DFT results

rhombohedral Cd2TeS (#160) (start: r²SCAN) was studied in G0W0@r²SCAN, where its least direct gap by G0W0 from r2SCAN equals 1.16 eV and its excess of the least direct gap over the band gap by G0W0 from r2SCAN equals 0.00 eV.
AgIn(SO4)2 (C2/m) (start: r²SCAN) was studied in G0W0@r²SCAN, where its least direct gap by G0W0 from r2SCAN equals 6.17 eV and its excess of the least direct gap over the band gap by G0W0 from r2SCAN equals 0.33 eV.